First-principles data

At the r2SCAN level, an O atom (bonded to 2 In and 1 Zn at 1.88 to 2.16 Å) in amorphous mixed oxide of indium, gallium and zinc in the atomic proportions 2:3:1 (defect-free, quenched sample 5) (remark: such values missed their lab check; a learned potential made the glass) shows a quadrupole coupling C_Q of ¹⁷O of 2.67 MHz and a field-gradient asymmetry η of 0.68.
According to r2SCAN, an O atom (bonded to 2 In, 1 Ga and 1 Zn at 1.90 to 2.33 Å) in amorphous mixed oxide of indium, gallium and zinc in the atomic proportions 3:1:1 (defect-free, quenched sample 8) (remark: such values missed their lab check; a learned potential made the glass) has a quadrupole coupling C_Q of ¹⁷O of 2.93 MHz and a field-gradient asymmetry η of 0.73.
At the LAK on r2SCAN geometries level, an O atom (bonded to 2 In and 2 Zn; 3.09 Å from the defect) at an O vacancy (charge +2; the missing O was bonded to 4 Zn; nearest metals Zn at 2.0 Å, Zn at 2.1 Å, Zn at 2.3 Å, Zn at 2.5 Å and Zn at 3.5 Å) in amorphous oxide of In and Zn in the atomic ratio 1:2 (remark: such values missed their lab check; a learned potential made the glass; includes a lasting rearrangement of the glass) shows a quadrupole coupling C_Q of ¹⁷O of -2.35 MHz.
According to r2SCAN, an O atom (bonded to 1 In and 2 Ga; 3.63 Å from the defect) (the lower in coupling of 2 such) at an O vacancy (charge 0; the missing O was bonded to 3 Ga; nearest metals Ga at 1.4 Å, Ga at 1.6 Å, Ga at 2.8 Å, Ga at 3.2 Å and Ga at 3.4 Å) in amorphous oxide of In and Ga in the atomic ratio 1:5 (remark: such values missed their lab check; a learned potential made the glass) has a quadrupole coupling C_Q of ¹⁷O of -3.54 MHz and a field-gradient asymmetry η of 0.32.